We ran PBEsol on TiV2 (space group Fd-3m) and found that its lowest optical phonon at the zone centre (negative if imaginary) is -118.5 cm⁻¹.
When HfGe2SiO8 (space group Cmmm) is calculated with MACE-MPA-0+D3(BJ) (machine-learned potential), the lowest optical phonon at the zone centre (negative if imaginary) is 98.42 cm⁻¹.